Computed values

cubic strontium phosphide (Sr$_2$P) [Fd-3m], (001) slab, t$_{film}$ = 6.2 Å by optB88-vdW -> work function 2.69 eV